DFT results

At the DD-RSH-CAM level, a neutral As vacancy (site 2 of 6) in Al3As6GaIn2 (P3m1, trigonal) (supercell size: 36 atoms) shows a calculated maximum gap around the Fermi energy of 0.324 eV, a calculated energy separation between the highest filled and lowest empty states of 0.000 eV and a maximum spin magnetic moment on a single atom of 0.082 Bohr magnetons.
According to PBEsol, AsMg2PSr (Cmmm, orthorhombic) has a polycrystalline shear modulus in the Voigt-Reuss-Hill approximation of 13.51 GPa, a VRH Young's modulus of 36.97 GPa, a Poisson's ratio from the Hill-averaged bulk and shear moduli of 0.368, a vL (polycrystal) of 4.302 km/s, a speed of sound (shear waves, polycrystal) of 1.963 km/s and a θD from elastic constants of 231.8 K.
At the HSE03 level, a P atom occupying an O lattice site (6-fold site) in orthorhombic CoLa2O4 (1 out of 16) (remark: doubtful) shows a net spin magnetisation per cell of 9 Bohr magnetons.
At the BLYP level, a neutral Ag interstitial in Mg3Y3AuAgCu (P3) (27-atom cell, from the pure elements) (remark: doubtful: it includes the strain energy of another functional's geometry) shows a formation energy of 1.6 eV.
According to PET-OMAD-S (machine-learned potential), Sc4AsTe4 (I4/m) has a polycrystalline shear modulus in the Voigt-Reuss-Hill approximation of 38.10 GPa, a VRH Young's modulus of 92.83 GPa, an elastic stiffness c11 of 121.8 GPa, an elastic stiffness c12 of 22.04 GPa, an elastic stiffness c13 of 15.86 GPa and an elastic stiffness c33 of 144.0 GPa.
According to r2SCAN+D3(BJ), a neutral Ti vacancy in Se5Te3Ti2Zr2 (P1, triclinic) (pure-element reservoirs, 36-atom supercell) (remark: doubtful: it includes the strain energy of another functional's geometry) has a formation energy of 5.1 eV.
According to optB88-vdW, a Nb atom occupying a Ti lattice site in ilmenite nickel titanate (R-3, rhombohedral) (1 out of 8) (remark: not the ground state) has a calculated maximum gap around the Fermi energy of 0.846 eV and a calculated energy separation between the highest filled and lowest empty states of 0.000 eV.
According to PBEsol, Ag6Pt7(10-11) surface (R-3m, rhombohedral) (slab thickness = 13.5 Å) has an E_vac − EF of 4.9 eV.
At the r2SCAN+D4 level, As substituting for Bi (3-fold site) in BiAt (C2/m) (1 in 12) shows an energy of substitution of 0.1 eV.
According to HSE06, Lu substituting for Sn in Ta3Sn (Pm-3n) (1 in 8) has a mean density of states in a window of roughly ±0.4 eV centred on EF of 0.726 states/eV per atom.
At the BEEF-vdW level, the (110) surface of CuSn2 (Fm-3m) (11.3 Å film) shows a calculated band gap of 0.0 eV.
According to PBEsol, a Zn atom occupying a Ga lattice site in Ba2GaInO5 (Ima2, orthorhombic) (1 out of 4) has an energy of substitution of 2.8 eV.
At the HSE06 level, wurtzite boron phosphide shows a calculated maximum gap around the Fermi energy of 1.705 eV and a calculated energy separation between the highest filled and lowest empty states of 1.705 eV. In the lab, BP (phase not stated) shows a band gap of 2.1 eV (indirect, approximate).
At the PBEsol level, the (110) surface of Sc4Te4Se (C2/m) (7.5 Å film) shows a γ_surf of 1.0 J/m^2.
According to PBEsol, a Se atom occupying an O lattice site in scheelite-type yttrium orthovanadate (1 out of 16) has a calculated maximum gap around the Fermi energy of 1.250 eV and a calculated energy separation between the highest filled and lowest empty states of 1.250 eV. Experiment gives undoped YVO4 (I41/amd) an optical gap of 4.0 eV (absorption edge, approximate).
According to r2SCAN+rVV10, Heusler AlCu2Ti has a mean density of states in a window of roughly ±0.4 eV centred on EF of 0.398 states/eV per atom.